Calculated properties

Q: What does PET-OMat-S (machine-learned potential) give for neutral antisite silicon on the manganese sublattice (site 1 of 2) in Mn4AuSiC2 in P-6m2 (32-atom cell, from the pure elements)?
A: The formation energy is 2.52 eV.

Q: What does hybrid DFT (HSE06) give for neutral antisite germanium on the gallium sublattice (site 1 of 3) in Sr2ZnGa4Ge3 in P-4m2 (40-atom cell, from the pure elements) (remark: doubtful: it includes the strain energy of another functional's geometry)?
A: The formation energy is 0.56 eV.

Q: What does optB86b-vdW give for a neutral vacant titanium site in TiAgCu4 in F-43m (24-atom cell, from the pure elements) (remark: doubtful: it includes the strain energy of another functional's geometry)?
A: The formation energy is 2.02 eV.

Q: What does DFT (r2SCAN) give for a neutral vacant scandium site in ScNiAl in P31m (27-atom cell, from the pure elements)?
A: The formation energy is 3.35 eV.